First-principles data

Formula	Space group	Method	Volume [Å³ per atom]
HgCu₂O₃	C2/m, No. 12	DFT-PBEsol	12